Compound	Case	Theory	Remark	Result
Y solute at the Σ9(114)[1-10] STGB in bcc Mo	one impurity atom per 0.84 nm²	DFT (PBEsol)	only its sign in r2SCAN was checked against measurements	Rice-Wang change in the work of separation per solute atom (negative if embrittling) (solute left where the cleavage finds it) -0.76 eV
Zn solute at the CSL-matched Mo(110)‖Ti(0001) interface	one solute atom per 1.05 nm², with Ti strained 1.4% and -0.6% to fit a 15:14 surface-cell match at 0.4° rotation	DFT (r2SCAN)	this method missed its lab check; an idealized interface, with no sites tried inside the Ti; the partner has distorted; may depend strongly on the coverage; the host has moments that may be an artifact	Rice-Wang change in the work of separation per solute atom (negative if embrittling) (solute on the Ti fracture surface) 0.49 eV; change in the work of separation per area (solute on the Ti fracture surface) 0.07 J/m²
Sb_Si at the coincidence-site-lattice interface between Si-terminated CoSi2(111) and bcc Ta(110)	one solute atom per 1.22 nm², with Ta strained 0.5% and -1.5% to fit a 5:8 surface-cell match at 24.7° rotation	DFT (r2SCAN)	this method missed its lab check; an idealized interface, with no sites tried inside the Ta; the conductor would break within itself first	Rice-Wang change in the work of separation per solute atom (negative if embrittling) (solute on the Ta fracture surface) -2.26 eV; change in the work of separation per area (solute on the Ta fracture surface) -0.30 J/m²
Ti at the Ru(0001)/β-Si3N4(0001) coincidence interface	1.58 nm² of interface per solute atom, surface cell ratio 25:3, relative rotation 30°, residual Si3N4 strain 2.6% / 2.6%	RPBE	the same calculation in r2SCAN missed its lab check; an idealized interface, with no sites tried inside the Si3N4; the fracture surfaces are metastable; includes a transfer of charge that parted faces wouldn't have	Rice-Wang change in the work of separation per solute atom (negative if embrittling) (solute on the Si3N4 fracture surface) 1.30 eV
arsenic substituted on an Si site at the coincidence interface of tetragonal MoSi2(110) with ruthenium(0001)	one solute atom per 1.24 nm², with Ru strained 1.6% and 1.3% to fit a 7:19 surface-cell match at 4.2° rotation	DFT (r2SCAN)	this method missed its lab check; an idealized interface, with no sites tried inside the Ru; the conductor would break within itself first	Rice-Wang change in the work of separation per solute atom (negative if embrittling) (solute on the Ru fracture surface) -1.53 eV; change in the work of separation per area (solute on the Ru fracture surface) -0.20 J/m²
Co at the coincidence boundary between Cu (111) and hexagonal wurtzite AlN (0001) terminated by Al	0.72 nm² of interface per solute atom, surface cell ratio 13:9, relative rotation 13.9°, residual AlN strain -2.2% / -2.2%	RPBE	the same calculation in r2SCAN missed its lab check; an idealized interface, with no sites tried inside the AlN; the host has moments that may be an artifact; the conductor would break within itself first	Rice-Wang change in the work of separation per solute atom (negative if embrittling) (solute on the Cu fracture surface) 0.09 eV
Cu at the Σ3 (111)[1-10] symmetric tilt grain boundary of bcc Ta	one impurity atom per 0.76 nm²	RPBE	only its sign in r2SCAN was checked against measurements	Rice-Wang change in the work of separation per solute atom (negative if embrittling) (solute left where the cleavage finds it) 0.22 eV
Cl segregated at the Σ5 (210)[001] symmetric tilt grain boundary in fcc Au	one impurity atom per 0.76 nm²	RPBE	only its sign in r2SCAN was checked against measurements	Rice-Wang change in the work of separation per solute atom (negative if embrittling) (solute left where the cleavage finds it) -1.28 eV